Compound, Case, Method, Remark, Result
adsorbate-free rutile-type TiO2(110), "top Ti atom (originally bonded to 5 O) carrying 4 tfac (the surface has 4 H on its O atoms; tfac = trifluoroacetylacetonate), periodic surface cell, 1.15 nm² in area", r2SCAN+rVV10, crowded by its periodic images; sensitive to the slab's thickness, Bader charge of the Ti atom 2.37 e; total Bader charge of the ligands -2.61 e; outward displacement of the Ti atom 3.38 Å; length of the Ti atom's shortest bond to the surface 1.80 Å; number of the Ti atom's remaining bonds to the surface 1
sphalerite (ZnS), Ti at an interstitial site (Ti(i)), DFT-r2SCAN, -, Bader charge of the Ti atom (defect charge +4) 1.77 e; Bader charge of the Ti atom (defect charge +3) 1.60 e; Bader charge of the Ti atom (defect charge +2) 1.40 e; Bader charge of the Ti atom (defect charge +1) 1.13 e